Computed values

a single In adatom at a close-packed step of Rh(100) was studied in PBEsol, where its distance to the closest Rh atom at the foot of the step equals 2.73 Å, its Bader charge at the step's foot equals 0.50 e and its unsigned Hirshfeld atomic spin moment at the foot of the step equals 0.00 Bohr magnetons.